Calculations on an O vacancy with added 2 H near the interface of amorphous Al2O3 on bixbyite In2O3(001) (7.3 Å into the bixbyite In2O3 from interface 1) with DFT (r2SCAN) (remark: one site in one model; a metastable level in HSE06; the passivant doesn't stay bonded at the defect; the same calculation in HSE06 missed its lab check) yield a transition level above valence band of bixbyite In2O3 (+3/+2) of 1.25 eV.